{"compound": "BN", "space_group": "F-43m", "system": "Br on N's site", "method": "DD-RSH-CAM", "closest bromine–boron distance, charge state +2 [Å]": 1.90, "Br off-site displacement, q = +2 [Å]": 0.00, "closest bromine–boron distance, charge state +1 [Å]": 1.89, "Br off-site displacement, q = +1 [Å]": 0.05, "closest bromine–boron distance, charge state 0 [Å]": 1.89, "Br off-site displacement, q = 0 [Å]": 0.07}